Calculated properties

r2SCAN+rVV10 run on one Nb atom on a free-standing trigonal-prismatic (1H) MoTe2 monolayer lacking one Te atom in the upper face and the Te atom directly beneath it, adatom at its adsorption site, supercell with 61 sheet atoms finished: highest occupied level relative to vacuum on the atom side = -4.57 eV, lowest unoccupied level relative to vacuum on the atom side = -4.00 eV
r2SCAN+rVV10 run on one Ta atom on free-standing monolayer 1H-MoS2 with one S vacancy in the upper face, at 6% biaxial tension, where it lands from above, in a periodic sheet of 80 atoms finished: highest occupied level relative to vacuum on the atom side = -5.59 eV, lowest unoccupied level relative to vacuum on the atom side = -5.17 eV
HSE06+rVV10 on r2SCAN+rVV10 geometries run on one cadmium atom on free-standing monolayer 1H-MoTe2 with one molybdenum vacancy, adatom at its adsorption site, supercell with 62 sheet atoms finished: highest occupied level relative to vacuum on the atom side = -4.89 eV, lowest unoccupied level relative to vacuum on the atom side = -4.08 eV
r2SCAN+rVV10 run on one Ca atom on free-standing monolayer 1T-HfS2 with two S vacancies, one in each face and as close as they can be, where it lands, in a periodic sheet of 46 atoms (remark: the spin state depends on the k-mesh) finished: highest occupied level relative to vacuum on the atom side = -4.09 eV, lowest unoccupied level relative to vacuum on the atom side = -3.97 eV
r2SCAN+rVV10 run on Zr single atom on defective free-standing 1H-MoSe2 monolayer with a seven-atom vacancy (1 Mo + its 6 Se neighbours), adatom at its adsorption site, supercell with 74 sheet atoms finished: highest occupied level relative to vacuum on the atom side = -5.53 eV, lowest unoccupied level relative to vacuum on the atom side = -5.22 eV
r2SCAN+rVV10 run on Pb single atom + 2 V_Se2 (adjacent columns) in free-standing 1H-WSe2 monolayer, adatom at its adsorption site, supercell with 77 sheet atoms finished: highest occupied level relative to vacuum on the atom side = -5.13 eV, lowest unoccupied level relative to vacuum on the atom side = -4.35 eV
HSE06+rVV10 on r2SCAN+rVV10 geometries run on Ga single atom + 2 V_S2 (adjacent columns) in free-standing 1H-WS2 monolayer, adatom at its adsorption site, supercell with 77 sheet atoms finished: highest occupied level relative to vacuum on the atom side = -5.62 eV, lowest unoccupied level relative to vacuum on the atom side = -4.70 eV
r2SCAN+rVV10 run on Cs single atom on defective free-standing 1H-WSe2 monolayer with a seven-atom vacancy (1 W + its 6 Se neighbours), adatom at its adsorption site, supercell with 74 sheet atoms finished: highest occupied level relative to vacuum on the atom side = -4.74 eV, lowest unoccupied level relative to vacuum on the atom side = -4.54 eV
r2SCAN+rVV10 run on one Mn atom on free-standing pristine monolayer WSe2 in the 1H phase, under 2% biaxial tension, adatom at its adsorption site, supercell with 81 sheet atoms (remark: the spin state depends on the k-mesh) finished: highest occupied level relative to vacuum on the atom side = -3.96 eV, lowest unoccupied level relative to vacuum on the atom side = -3.86 eV
r2SCAN+rVV10 run on Sc single atom + 2 V_Se2 (adjacent columns) in free-standing 1H-MoSe2 monolayer, adatom at its adsorption site, supercell with 77 sheet atoms finished: highest occupied level relative to vacuum on the atom side = -4.75 eV, lowest unoccupied level relative to vacuum on the atom side = -4.46 eV
HSE06+rVV10 on r2SCAN+rVV10 geometries run on single V atom on Se-deficient freestanding monolayer 1T-HfSe2, one Se atom removed from the top surface, at its adsorption site for approach from above, sheet supercell of 47 atoms finished: highest occupied level relative to vacuum on the atom side = -4.83 eV, lowest unoccupied level relative to vacuum on the atom side = -4.58 eV
r2SCAN+rVV10 run on one Cr atom on free-standing pristine monolayer WSe2 in the 1H phase, under 4% biaxial tension, adatom at its adsorption site, supercell with 81 sheet atoms (remark: the spin state depends on the k-mesh) finished: highest occupied level relative to vacuum on the atom side = -4.08 eV, lowest unoccupied level relative to vacuum on the atom side = -3.97 eV